Within G0W0@ωB97X-D3(BJ)//ωB97X-D3(BJ), gaseous BH2(OH2) (name: aquadihydridoboron) (remark: not checked against measurements) is found to have an EB of occupied level 7 (numbered from the HOMO, degenerate levels grouped) of 16.4 eV, an EB of occupied level 8 (numbered from the HOMO, degenerate levels grouped) of 19.2 eV, an EB of occupied level 9 (numbered from the HOMO, degenerate levels grouped) of 21.5 eV and an EB of occupied level 10 (numbered from the HOMO, degenerate levels grouped) of 35.2 eV.

Within PBEsol, the band of the Si-O stretch of OH bonded to Hf and Si (one mode per cell) at the reacting site before the step O-HfBr3* + H2S → O-HfBr2(SH)* + HBr (earlier: HfBr4 binds at O-H and loses Br as HBr) on α-cristobalite SiO2(101) with 4.9 single silanols per nm² (1.6 nm² cell) is found to have a mean bond length ⟨r⟩ of the stretching bonds of 1.687 Å.

A surface Ga atom (bonded to 3 As, and to N of the adsorbate; 0.2 Å below the adsorbate-free surface's top heavy atom) beside the adsorbed product of the step N2H4 → NHNH2* + H* (N2H4 dissociates at a bond to H) on clean GaAs(110) surface (0.74 nm⁻² coverage) was studied in r2SCAN+rVV10 (remark: the product may have lower forms), where its d_min(Ga–As) equals 2.43 Å, its longest Ga–As bond length equals 2.51 Å and its r(Ga_surf–N_ads) equals 1.95 Å.

the aqueous cleavage of the Ge-O bond of GeH2(GeH3)-OH (a cluster model of germanium) by water (model with 3 extra explicit waters, reacting associatively in pure water) was studied in r2SCAN-D4/SMD//B3LYP-D4 (remark: this method missed its lab check; the change with temperature is unreliable), where its log10 of the per-bond transition state theory rate in s⁻¹ at 80 °C in pure H2O equals -1.7 and its log10 of the per-bond transition state theory rate in s⁻¹ at 160 °C in pure H2O equals -0.4.

Within PBE0-D3(BJ) on r2SCAN+rVV10 geometries, the reaction P-O + H2S → P-SH + H-O of one molecule with one P-O bond in phosphosilicate glass with one P to eight Si (modelled as Si32P4O74) (at one 1.59 Å bond picked for a low transition state and for a low product, with the attacked P bonded to 4 O, and the leaving O to 1 P and 1 Si at an angle of 136° to the bond) (remark: the same calculation in r2SCAN+rVV10 missed its lab check on reaction energies; the glass is a bond-switching model) is found to have an energy of reaction from the separated gas molecule and glass, negative when energetically favored of -0.22 eV.

Within PBEsol on r2SCAN geometries, gold diffusion via vacancies in TiRu (Pm-3m) (substituting for Ru, as a complex with a vacant Ru site) (remark: not checked against measurements) is found to have a solute–vacancy binding energy (positive = attractive) of 0.24 eV.

Within RPBE//rev-vdW-DF2, Si₂H₆(ads) → SiH₃SiH₂(ads) + H(ads) over Cl-precovered (7.2 per nm²) Ru/Si-terminated RuSi(110) of the CsCl type (simulation cell of 0.97 nm² in the surface plane) (remark: not checked against measurements; the surface itself rearranges; the layer rearranges into a higher form than its reference, and a lower one may exist; an adsorbate has partly split) is found to have a ΔE of reaction with adsorbates at infinite separation of 0.69 eV.

A boron substitutional on selenium in antimonselite (diantimony triselenide) (Wyckoff 4c, CN = 5 (Sb), d_avg = 3.00 Å) was studied in r2SCAN+rVV10, where its nearest-neighbour B–Se distance, charge state +5 equals 1.91 Å, its B dopant offset from the lattice site at q = +5 equals 3.23 Å, its nearest-neighbour B–Se distance, charge state +3 equals 2.05 Å, its B dopant offset from the lattice site at q = +3 equals 2.53 Å, its nearest-neighbour B–Se distance, charge state +1 equals 2.03 Å and its B dopant offset from the lattice site at q = +1 equals 2.91 Å.

Within r2SCAN+rVV10//rev-vdW-DF2, the reaction SiCl4* → SiCl3* + Cl* on Co/Si-terminated CoSi(100) precovered with 3.4 CH2CHCH2 per nm² (1.17 nm² cell) (remark: the same calculation in rev-vdW-DF2 missed its lab check on clean surfaces' barriers; the energy of spin polarization is rev-vdW-DF2's; the layer rearranges into a higher form than its reference, and a lower one may exist; the slab's lower magnetic state isn't used; it binds differently on the clean surface) is found to have a ΔETS relative to the clean surface (gas-phase reference for both) of 0.86 eV.

Within binary-encounter-Bethe (BEB) theory on G0W0 levels//ωB97X-D3(BJ), gaseous CF2=CFCH=CH2 (name: 1,1,2-trifluoro-1,3-butadiene) (remark: not checked against measurements) is found to have a total electron-impact ionization cross section at 10 eV of 0.0763 Å², a total electron-impact ionization cross section at 12 eV of 0.330 Å², a total electron-impact ionization cross section at 15 eV of 0.961 Å², a total electron-impact ionization cross section at 20 eV of 2.67 Å², a total electron-impact ionization cross section at 30 eV of 6.22 Å² and a total electron-impact ionization cross section at 50 eV of 9.84 Å².

Within PBEsol ΔSCF on r2SCAN geometries, a zinc–selenium divacancy in sphalerite zinc monoselenide (charge 0, atom: Zn with 4 Se at 2.40 to 2.49 Å, 3.9 Å from the defect) (remark: such values missed their lab check, which had only other elements) is found to have a Zn 2p core-level shift relative to the perfect crystal of -0.30 eV.

Within r2SCAN+rVV10, wurtzite Al₀.₆₇Sc₀.₃₃N with Zn on 4.17% of the cation sites and O on 4.17% of the anion sites (stress-free, single Al₃₀Sc₁₆Zn₂N₄₆O₂ special quasirandom structure, collective polarization reversal through the hexagonal-BN-like intermediate) (remark: not checked against measurements) is found to have an energy barrier for polarization reversal of 87.6 meV per formula unit and an energy of the switched state relative to the initial state, with the dopant sites unchanged of 7.2 meV per formula unit.